1. TaC (I4/mmm), neutral interstitial O (O(i)), biaxially strained by -1.6% in the (001) plane, cell of 32 atoms: rSCAN D(E) averaged from about 0.4 eV below to about 0.4 eV above EF 0.278 states/eV per atom
2. Sn3Pb3Ca2 (P-4m2): DFT (PBE) (remark: doubtful) D(E) averaged from about 0.4 eV below to about 0.4 eV above EF 0.474 states/eV per atom
3. Nb2TaN3 (P-6m2), O on the N site (O(N)) (next to 6 Nb), doped with 3.7% oxygen: DFT (r2SCAN) D(E) averaged from about 0.4 eV below to about 0.4 eV above EF 0.062 states/eV per atom
4. Al4Ir2Ru2Mo (P3m1), neutral Ru-on-Ir antisite defect (Ru(Ir)) (next to 7 Al and 1 Ru), periodic cell with 36 atoms: DFT (r2SCAN) D(E) averaged from about 0.4 eV below to about 0.4 eV above EF 0.700 states/eV per atom